| crystal | space group | case | theory | remark | result |
|---|---|---|---|---|---|
| NbW2AgAl5 | C2 | +1% biaxial strain in the (100) plane, other dimensions held | r2SCAN meta-GGA | - | density of states within about 0.2 eV of the Fermi level 0.501 states/eV per atom; energy relative to the unstrained cell 2.884 meV/atom; mean in-plane stress, positive in tension 2.892 GPa |
| cubic VTaMnGe | F-43m, cubic | at the lattice parameters of VCrMnGe | SCAN | doubtful: the cells may be in different spin or electronic states, so their differences needn't come from the stated change | net moment 0.63 μB/atom |